Calculated properties

Calculations on hcp platinum (P63/mmc) with LAK yield a mean density of states in a window of roughly ±0.2 eV centred on EF of 1.689 states/eV per atom and a mean Fermi speed of 4.138 10⁵ m/s.

With LDA (VWN), we obtain for NbCrCSi (P4/mmm) a mean density of states in a window of roughly ±0.2 eV centred on EF of 0.666 states/eV per atom, a mean Fermi speed of 3.186 10⁵ m/s, a spin polarization near EF of 9.86 % and a maximum atom-resolved spin moment of 1.464 Bohr magnetons.

Calculations on Mo3Re7 (P3m1) (at 5 GPa) with PBEsol yield a mean density of states in a window of roughly ±0.2 eV centred on EF of 0.972 states/eV per atom.

Calculations on IrNi3GeSi3 (Pm) with PBE yield a mean density of states in a window of roughly ±0.2 eV centred on EF of 0.276 states/eV per atom.

With r2SCAN, we obtain for AlTiO3 (P3m1) (at 4.5 GPa) a mean density of states in a window of roughly ±0.2 eV centred on EF of 0.198 states/eV per atom, a spin polarization near EF of 99.99 % and a maximum atom-resolved spin moment of 0.843 Bohr magnetons.

With PBE, we obtain for antiperovskite Ni3CdN a mean density of states in a window of roughly ±0.2 eV centred on EF of 0.692 states/eV per atom, a Drude ħω_p (rms average over x, y and z) of 3.257 eV and a product of resistivity and electron mean free path, averaged over directions of 14.37 10⁻¹⁶ Ω m².

With PBE, we obtain for ordered AgSbS1.5Te1.5 (Cm) (remark: doubtful) a mean density of states in a window of roughly ±0.2 eV centred on EF of 0.212 states/eV per atom.

Calculations on Ni3Sn2Sb2 (C2/m) with PBEsol yield a mean density of states in a window of roughly ±0.2 eV centred on EF of 0.432 states/eV per atom.

With PBE, we obtain for RhAuPb4 (I422) ((001) in-plane biaxial strain of +2%, no out-of-plane cell relaxation) a mean density of states in a window of roughly ±0.2 eV centred on EF of 0.584 states/eV per atom, an energy relative to the unstrained structure of 8.226 meV/atom and an average in-plane normal stress (+ tensile, − compressive) of 2.659 GPa.

With AM05, we obtain for NiAs-type TiSb (P63/mmc) a mean density of states in a window of roughly ±0.2 eV centred on EF of 0.893 states/eV per atom and a mean Fermi speed of 2.550 10⁵ m/s.

Calculations on KIrMnAs2 (I-4m2) with PBE yield a mean density of states in a window of roughly ±0.2 eV centred on EF of 0.350 states/eV per atom, a spin polarization near EF of -20.26 % and a maximum atom-resolved spin moment of 2.378 Bohr magnetons.

With revPBE, we obtain for SrTi3O6 (R32) a mean density of states in a window of roughly ±0.2 eV centred on EF of 0.483 states/eV per atom, a spin polarization near EF of 94.31 % and a maximum atom-resolved spin moment of 1.011 Bohr magnetons.